We ran a photodiode's simulation (drift-diffusion, with HSE06's gap and AMSET on r²SCAN's bands) on wurtzite-derived MoN4Zn3 and found that its bandwidth-efficiency product is 0.00 GHz and its QE at 670 nm is 0.00 %.
We ran r²SCAN, with independent particles on Co4P4Sc3 (Immm) and found that its optical constant k of the film at 365 nm is 2.30 and its optical constant n of the film at a wavelength of 365 nm is 2.69.
When NbSe3Ta (P2_1/m) is calculated with r²SCAN+rVV10, the bulk modulus B is 81 GPa.
When the (110) surface plane of triclinic Al11Mn4 is calculated with DFT-r2SCAN, the surface energy γ is 1.47 J m-2.
When Ca2IrO6Ru (P2_1/c) is calculated with DFT-r2SCAN, the elastic shear modulus is 79 GPa and the tensile modulus is 209 GPa.
When La2O5Pd2 (P4_2/m) (temperature: 300, mass of: O, mass: 40.0) is calculated with Boltzmann equation in r²SCAN, with O's mass set to 40, the average lattice thermal conductivity at 300 K (BTE, r2SCAN) with the atomic mass of one element changed is 6.45 W/(m·K), the largest eigenvalue of κ_lat (r2SCAN, phonon BTE, T = 300 K, one element's mass altered) is 7.92 W/(m·K), the lowest directional κ_L at 300 K (r2SCAN, phonon BTE, mass of one element altered) is 5.72 W/(m·K), the κ_lat anisotropy ratio (max/min) at 300 K from the r2SCAN phonon BTE with mass substitution on a single element is 1.38, the κ_lat (avg., isotopically pure, 300 K, r2SCAN-BTE, mass of one element modified) is 6.52 W/(m·K) and the mean relative phonon linewidth at 300 K (BTE, r2SCAN, one element's mass changed) is 0.96 %.
We ran r²SCAN+U on Fe7O16Si4 (P2_1/c) and found that its heat of formation is -2.25 eV/atom.
When alpha-Sr2V2O7 (P-1) is calculated with DFT-HSE06 (remark: without LO-TO splitting), the maximum zone-center phonon frequency (no LO-TO splitting) is 978 cm-1.